First-principles data

Within SevenNet-0 (machine-learned potential), HfZrTiGeO8 (I-4) (remark: doubtful: the cell and its end members may not have kept one structure) is found to have a ΔE_mix vs. I-4 HfZrTi2O8 and I-4 HfZrGe2O8 of -4.397 meV per atom.